Simulation summary

aqueous [Co(H3SiO4)(H2O)5]²⁺, octahedral, singlet, ligand bound by 1 O, protonated at O ×3; ligand, in any protonation state: silicate; B3LYP-D4/C-PCM with no outer waters; bond length between Co and the ligand O atom: 1.858 Å; shortest Co–O_w bond distance: 1.921 Å; greatest cobalt–oxygen bond length to an aqua ligand: 1.954 Å
[Co(HO2)(OH)(H2O)4] in water, octahedral, quartet, ligand bound by 1 O, protonated at O; ligand, in any protonation state: peroxide; B3LYP-D4/C-PCM with no outer waters; bond length between Co and the ligand O atom: 1.990 Å; Co–O(hydroxide) bond distance: 2.035 Å; shortest Co–O_w bond distance: 2.171 Å; greatest cobalt–oxygen bond length to an aqua ligand: 2.266 Å